{"compound": "LT-TiPtGe", "system": "300 K", "method": "DFT (r2SCAN)", "cubic force at classical thermal amplitudes (% of harmonic)": 14, "Γ_4ph as a percentage of Γ_total for heat-carrying phonons": 3, "off-diagonal contribution to lattice thermal conductivity in percent": 1}
{"compound": "Cu-Al compound Cu4Al", "space_group": "P213", "system": "holes in the valence band", "method": "HSE06+SOC", "S at carrier concentration 1e+18 cm⁻³ and T = 300 K [uV/K]": 1, "S at carrier concentration 1e+19 cm⁻³ and T = 300 K [uV/K]": 1, "S at carrier concentration 1e+20 cm⁻³ and T = 300 K [uV/K]": 1, "S at carrier concentration 1e+21 cm⁻³ and T = 300 K [uV/K]": 2}
{"compound": "Bi2O2(SeO4)", "space_group": "Ccce", "method": "DFT (r2SCAN)", "F_vib(50 K) [meV per atom]": 60, "F_vib(100 K) [meV per atom]": 57, "F_vib(200 K) [meV per atom]": 43, "F_vib(298 K) [meV per atom]": 21, "F_vib(600 K) [meV per atom]": -83, "F_vib(1000 K) [meV per atom]": -277}
{"compound": "Ti2GeN", "space_group": "P63/mmc", "method": "DFT (r2SCAN)", "maximum phonon energy [meV]": 72}